First-principles data

amorphous SiO2 with 4.1 OH per nm², reaction O-H* + Ru(cymene)(chd) → O-Ru(cymene)(chd·H)* (Ru(cymene)(chd) = (1,3-cyclohexadiene)(p-cymene)ruthenium) at a full inhibitor layer of (dimethylamino)trimethylsilane (bound by SiMe3(NMe2) + H* → SiC3H9* + C2H7N; 2.8 per nm²), less one molecule per cell,, 1.45 nm² cell by r2SCAN+rVV10 (remark: an unconfirmed saddle; one patch of a glass that a learned potential made; the slab has a lower form) => d(H–C) of the reacting pair at the TS 1.11 angstrom, d(Ru–O) of the reacting pair at the TS 3.17 angstrom, d(O–H) of the reacting pair at the TS 2.10 angstrom, d(Ru–C) of the reacting pair at the TS 2.75 angstrom